Task: estimate the PBE+D3(BJ) result for W2TaReS8 (P-6m2, No. 187) (uniaxial strain ∥ [11-20]: -1%).
Answer: density of electronic states g(E) within roughly 0.4 eV on either side of the Fermi level 0.367 states/eV per atom, spin polarization P close to the Fermi level 13.28 %, maximum site-projected spin moment 0.389 Bohr magnetons, strain energy 1.005 meV/atom and uniaxial stress (tension positive) -1.752 GPa

Task: estimate the MACE-MPA-0 (machine-learned potential) result for In2CO (R-3m) (remark: without LO-TO splitting).
Answer: highest Γ-point phonon frequency 399 cm-1

Q: What does GGA-PBEsol give for AlAs (F-43m) (on the lattice of AlP)?
A: The average nearest-neighbor distance ⟨d_NN⟩ is 2.369 Å and the mean As-site bond distance (CN = 4) is 2.369 Å.

Q: What does PBE+D3(BJ) give for HgGeO3 (R32, No. 155) ((0001) plane strained biaxially by -3%, remaining dimensions unchanged) (remark: doubtful)?
A: The density of electronic states g(E) within roughly 0.2 eV on either side of the Fermi level is 0.023 states/eV per atom.